DFT results

Formula	Symmetry	System	Theory	Remark	Electron band mass [m0]	observed
Zn2CdTe3	C222_1	(100) biaxial strain, ε = +1.5%	r2SCAN	-	0.10	-
ordered Ga0.75Al0.25N	P3m1	-0.8% strain applied along the [0001] axis	PBEsol+D3	-	0.21	-
magnesium metavanadate	C2/m	at p = 4 GPa	mBJ	doubtful	1.68	-
W3MoSe4Te3S	Pm	+2.25% shear strain between [100] and [010]	LDA	doubtful	0.44	-
ordered Na0.5K1.5S	Fd-3m	-	PW91	-	0.33	-
PbSi4C5	R3m	(0001) biaxial strain, ε = -1.2%	GFN1-xTB (tight binding)	-	0.43	-
CuPt-type In0.5Ga0.5P	-	-	PBE	-	0.06	In0.5Ga0.5P (partially ordered, R3m): electron mass 0.08 m_e (film, from linear shift of interface free-electron to acceptor line in GaAs/In0.5Ga0.5P heterostructure, magneto-photoluminescence)
Sc2Ge2Te5	P-3m1	at p = 2 GPa	GLLB-SC	-	0.46	-
β-sodium disulfide	P6_3/mmc	at p = 6 GPa	optB88-vdW	-	0.52	-
GeHf2N4	Pm	-	PBEsol	-	0.40	-
Li2CdSiO4	C2/m	-2.4% biaxial strain in the (001) plane	PBEsol	-	0.47	-
Cs2TaNbO6	Pmm2	-3.6% biaxial strain in the (001) plane, other dimensions held	PBE	doubtful	0.54	-